Compound  Symmetry  System  Method  Result
hexagonal MnGa<sub>2</sub>SnO<sub>6</sub>  P-6m2  -  MS2  DOS near E<sub>F</sub> (about ±0.2 eV) 0.170 states/eV per atom; spin polarization around the Fermi energy 14.59 %; maximum spin magnetic moment on a single atom 3.666 μB
tetragonal ZrNbCN  P4/mmm  +3.6% (001) biaxial strain  r2SCAN meta-GGA  DOS near E<sub>F</sub> (about ±0.2 eV) 0.365 states/eV per atom; Fermi-surface average of v<sub>F</sub> 7.929 10⁵ m/s
cubic Pb<sub>2</sub>NbZrO<sub>6</sub>  Fm-3m  -  WC  DOS near E<sub>F</sub> (about ±0.2 eV) 0.395 states/eV per atom
rhombohedral CoAl<sub>3</sub>  R-3m  -  DFT (PBE)  DOS near E<sub>F</sub> (about ±0.2 eV) 0.479 states/eV per atom; Fermi-surface average of v<sub>F</sub> 5.164 10⁵ m/s; spin polarization around the Fermi energy -22.01 %; maximum spin magnetic moment on a single atom 0.600 μB
tetragonal PtCuAl<sub>4</sub>  I422  -  r2SCAN meta-GGA  DOS near E<sub>F</sub> (about ±0.2 eV) 0.371 states/eV per atom
orthorhombic Pb<sub>2</sub>CdFeO<sub>4</sub>  Pmmm  -  DFT (PBEsol)  DOS near E<sub>F</sub> (about ±0.2 eV) 0.293 states/eV per atom; spin polarization around the Fermi energy -66.24 %; maximum spin magnetic moment on a single atom 2.835 μB
CrSi2-type tantalum digermanide  -  -4.5% (10-10) biaxial strain  revTPSS  DOS near E<sub>F</sub> (about ±0.2 eV) 0.328 states/eV per atom
L21 TiRu<sub>2</sub>Al  -  -  BLYP  DOS near E<sub>F</sub> (about ±0.2 eV) 0.914 states/eV per atom; Fermi-surface average of v<sub>F</sub> 3.265 10⁵ m/s
tetragonal WSiC<sub>2</sub>  P-4m2  -  DFT (PBEsol)  DOS near E<sub>F</sub> (about ±0.2 eV) 0.683 states/eV per atom; Fermi-surface average of v<sub>F</sub> 3.989 10⁵ m/s
MoN  P63/mmc  -  r2SCAN meta-GGA  DOS near E<sub>F</sub> (about ±0.2 eV) 0.349 states/eV per atom
tetragonal calcium ruthenium trioxide  I4/mcm  lattice fixed to that of SrRuO<sub>3</sub>  WC  DOS near E<sub>F</sub> (about ±0.2 eV) 0.652 states/eV per atom; spin polarization around the Fermi energy -27.72 %; maximum spin magnetic moment on a single atom 1.091 μB
orthorhombic ordered Hf<sub>0.5</sub>Ti<sub>0.5</sub>Ge  Amm2  +3% (001) biaxial strain  DFT (PBEsol)  DOS near E<sub>F</sub> (about ±0.2 eV) 0.480 states/eV per atom; elastic strain energy 19.83 meV/atom; direction-averaged in-plane stress σ<sub>ip</sub> (positive for tension) 5.567 GPa
hexagonal Mn<sub>6</sub>RuPd  P-6m2  -0.75% (0001) biaxial strain  DFT (PBEsol)  DOS near E<sub>F</sub> (about ±0.2 eV) 1.086 states/eV per atom; elastic strain energy 2.200 meV/atom; direction-averaged in-plane stress σ<sub>ip</sub> (positive for tension) -4.215 GPa
cubic indium(I) oxide  Pn-3m  -  DFT (PBEsol)  DOS near E<sub>F</sub> (about ±0.2 eV) 0.526 states/eV per atom
cubic W<sub>3</sub>Pt  Pm-3m  lattice fixed to that of Ni<sub>3</sub>Pt  LAK  DOS near E<sub>F</sub> (about ±0.2 eV) 0.505 states/eV per atom; Fermi-surface average of v<sub>F</sub> 8.786 10⁵ m/s
tantalum(IV) sulfide  -  2D form  DFT (PBEsol)  DOS near E<sub>F</sub> (about ±0.2 eV) 0.734 states/eV per atom; average two-dimensional elastic modulus E<sub>2D</sub> 107.5 N/m
tetragonal CoPdPt  I4mm  -  DFT (PBEsol)  DOS near E<sub>F</sub> (about ±0.2 eV) 0.959 states/eV per atom; Fermi-surface average of v<sub>F</sub> 3.868 10⁵ m/s; spin polarization around the Fermi energy -63.07 %; maximum spin magnetic moment on a single atom 2.103 μB
orthorhombic HfVRe  Imma  +1% strain applied along the [100] axis  optB88-vdW  DOS near E<sub>F</sub> (about ±0.2 eV) 0.530 states/eV per atom
tetragonal TbRhSi<sub>3</sub>  I4mm  +0.75% (001) biaxial strain  DFT (PBE)  DOS near E<sub>F</sub> (about ±0.2 eV) 1.072 states/eV per atom; spin polarization around the Fermi energy -72.13 %; maximum spin magnetic moment on a single atom 5.678 μB; elastic strain energy 1.001 meV/atom; direction-averaged in-plane stress σ<sub>ip</sub> (positive for tension) 1.342 GPa
orthorhombic copper monoselenide  Pmmn  -  rVV10  DOS near E<sub>F</sub> (about ±0.2 eV) 0.456 states/eV per atom; Fermi-surface average of v<sub>F</sub> 5.241 10⁵ m/s
monoclinic RuPt<sub>2</sub>NiSi<sub>4</sub>  Pm  -  r2SCAN meta-GGA  DOS near E<sub>F</sub> (about ±0.2 eV) 0.258 states/eV per atom; spin polarization around the Fermi energy 6.08 %; maximum spin magnetic moment on a single atom 0.328 μB
C15b ZrCu<sub>5</sub>  -  -  DFT-LDA  DOS near E<sub>F</sub> (about ±0.2 eV) 0.561 states/eV per atom
hexagonal Pd<sub>6</sub>InBBi  P-6  -  r2SCAN meta-GGA  DOS near E<sub>F</sub> (about ±0.2 eV) 0.318 states/eV per atom
rhombohedral MoCo<sub>3</sub>Ge<sub>4</sub>  R3  -  r2SCAN meta-GGA  DOS near E<sub>F</sub> (about ±0.2 eV) 0.547 states/eV per atom; spin polarization around the Fermi energy -36.64 %; maximum spin magnetic moment on a single atom 0.997 μB